Calculated properties

With r2SCAN meta-GGA, we obtain for AuGa4Pd3Y2 [#115] a width of the hyperbolic region of 0.00 eV and an avg. Im ε_inter for λ from 800 to 2500 nm of 37. With r2SCAN meta-GGA, we obtain for Rh2Sc4Zn [#166] a width of the hyperbolic region of 0.00 eV and an avg. Im ε_inter for λ from 800 to 2500 nm of 29.